Computed values

r2SCAN run on V2C in Pbcn, dilute Nb impurity finished: heat of solution of Nb = 0.14 eV, heat of solution of Nb at saturation = 0.47 eV, change of volume by one atom of Nb = 5.1 Å³
r2SCAN run on NiYC2 in Amm2 finished: energy of formation = -0.43 eV per atom
r2SCAN run on Ga2MnTi in P4/mmm, (111) facet finished: work function = 4.25 eV
r2SCAN run on Mg8Sn in I4/mmm, (100) surface finished: surface energy = 0.69 J/m²
r2SCAN+U run on VTi2O4 in Fdd2 finished: density = 4.71 g/cm³, energy above competing phases = 49 meV/atom
r2SCAN run on AlFe4Mn in P-1 finished: net moment = 2.27 μB per atom
r2SCAN+rVV10 run on Cu2Ga2Te3S in C2, (11-1) surface finished: semilocal electron affinity = 4.08 eV, semilocal ionisation energy = 4.89 eV
r2SCAN+rVV10 run on CdZn2Te3 in Cc finished: density = 5.75 g/cm³, energy above competing phases = 5 meV/atom, cohesive energy = 2.56 eV/atom
HSEsol run on MnCu3Si8P12 in P1 finished: energy of formation = -0.25 eV per atom
r2SCAN run on Ta4FeSi in P4/mcc finished: net moment = 0.00 μB per atom
HSE06 run on TaAcO4 in Cmc2_1 finished: energy of formation = -3.36 eV per atom
r2SCAN run on Ti2Fe4O9 in Cc finished: largest atomic moment = 3.64 μB, magnetisation = 0.00 T, lead of parallel spins over the best other order = -92 meV per magnetic atom
r2SCAN run on Y2MgRh2 in Immm finished: bulk modulus = 97 GPa
r2SCAN run on L21 SnTiPd2 finished: volume = 16.5 Å³ per atom
r2SCAN run on ErCu4Ag in F-43m finished: energy of formation = -0.25 eV per atom
HSE06+D3 run on InAsO3 in R-3 finished: computed band gap = 4.13 eV
r2SCAN run on In8Ag4Sr in I4/mmm finished: volume = 23.0 Å³ per atom
RPA, on RPBE's structures run on Au3Cu2 in I4/mmm, (001) facet finished: adsorption energy of CO in the RPA = -0.07 eV
r2SCAN run on cubic pyrochlore Y2Ge2O7, (111) facet (remark: may be polar) finished: surface energy = 1.76 J/m²
HSE06+D3 run on Cd4HgSe5 in R3m finished: volume = 27.8 Å³ per atom
r2SCAN+D4 run on Bi4Te3S3 in R3m finished: energy of formation = -0.35 eV per atom
the study of adsorption in HSE06+D4 (starting from r2SCAN+rVV10's structures) run on Ag2HgSnTe4 in I-4, (101) surface (remark: on one of two sides that nearly tie) finished: adsorption energy of S by HSE06+D4 = 0.69 eV
r2SCAN run on Mo4Nb3Ti2 in P-3m1, (10-13) facet finished: work function = 4.56 eV
DD-RSH-CAM with spin-orbit coupling run on InAsSe in Pbam finished: computed band gap = 1.35 eV
the study of a defect (r2SCAN, against HSE06's band edges, with one trapped carrier's self-interaction removed) run on AlGa3P4 in I-42m, Ag dopant on an Al site finished: defect's formation energy in mid-gap, under the growth that favours it = 1.58 eV, defect's formation energy in mid-gap on its cheapest site, under the growth that favours it = 1.58 eV
r2SCAN run on CrInMgSe4 in Imma finished: net moment = 0.00 μB per atom
r2SCAN run on Fe13Ge2 in C2/m finished: volume = 11.9 Å³ per atom
r2SCAN run on SrO3 in Aea2, (120) surface (remark: may be polar) finished: surface energy = 0.88 J/m²
r2SCAN run on Hf2OsRh in Fm-3m finished: bulk modulus = 212 GPa
r2SCAN+rVV10, without spin-orbit coupling, averaged at 300 K, over all directions run on TiMgN2 in R-3m finished: mean hole mass = 0.48 mₑ
r2SCAN run on WHo2O6 in P2/c finished: volume = 12.2 Å³ per atom
HSE06 run on In4As3P in I-42m finished: computed band gap = 0.67 eV